Compound; Space group; System; Functional; Calculated electronic band gap [eV]
LiMgAg₃; P2₁/m, no. 11; -; DFT (r2SCAN); 0.00
NaCu₇Sb₈F₄₈; Fm-3m, no. 225; -; hybrid DFT (HSE06); 0.69
CdSbO₂F; P2₁/c, no. 14; -; HSEsol; 3.87
Ba₂ZnO₃; C2/c, no. 15; start: r²SCAN; GW (G0W0@r²SCAN); 4.89